Simulation summary

compound, functional, adsorption energy of atomic oxygen at 1/4 monolayer coverage [eV], adsorption energy E_ads of the O added between 1/4 and 1/2 ML [eV], incremental adsorption energy of O from 1/2 to 1 ML coverage [eV], work function shift at 1/4 ML coverage [eV], perpendicular O vibrational frequency at 1/4 ML [cm^-1], layer inversion energy for the two outermost layers under adsorbed oxygen [eV per atom]
O on Al(111) under -4.9% strain, the mean of r2SCAN and BEEF-vdW, -4.35, -4.32, -4.57, 0.09, 430, 0.00